non-crystalline In-Ga oxide of metal composition In:Ga = 1:2, O atom (bonded to 1 In and 2 Ga; 3.04 Å from the defect) at an O vacancy (charge 0; the missing O was bonded to 2 In and 2 Ga; nearest metals In at 1.8 Å, Ga at 2.1 Å, Ga at 2.1 Å, In at 2.6 Å and Ga at 3.3 Å) / LAK on r²SCAN geometries (remark: such values missed their lab check; a learned potential made the glass) / oxygen-17 quadrupolar coupling C_Q: 4.99 MHz
non-crystalline Ga-Zn oxide of metal composition Ga:Zn = 5:1, O atom (bonded to 2 Ga and 2 Zn at 1.84 to 2.22 Å), defect-free, melt-quenched sample 3 / HSE06 on r²SCAN geometries (remark: such values missed their lab check; a learned potential made the glass; the sign means little, as η is near 1) / oxygen-17 quadrupolar coupling C_Q: 3.82 MHz
amorphous In-Ga-Zn oxide (In:Ga:Zn = 3:2:1), O atom (bonded to 2 In and 1 Ga; 2.71 Å from the defect) at an O vacancy holding one H (charge -1; as H on metal; the missing O was bonded to 2 In and 2 Ga; nearest metals Ga at 1.6 Å, In at 2.1 Å, Ga at 2.2 Å, In at 2.8 Å and Zn at 3.4 Å) / HSE06 on r²SCAN geometries (remark: such values missed their lab check; a learned potential made the glass; it may ionize in a larger cell; metals trap two of the electrons, and in HSE06 such forms are almost never as stable as charge +1; the sign means little, as η is near 1) / oxygen-17 quadrupolar coupling C_Q: 5.21 MHz
non-crystalline Ga-Zn oxide of metal composition Ga:Zn = 2:1, O atom (bonded to 2 Ga and 1 Zn; 3.41 Å from the defect) at interstitial H (charge +1; as a hydroxyl; nearest metals Ga at 2.3 Å, Ga at 2.6 Å, Ga at 2.7 Å, Ga at 3.1 Å and Ga at 3.3 Å) / HSE06 on r²SCAN geometries (remark: such values missed their lab check; a learned potential made the glass; includes a lasting rearrangement of the glass) / oxygen-17 quadrupolar coupling C_Q: 5.90 MHz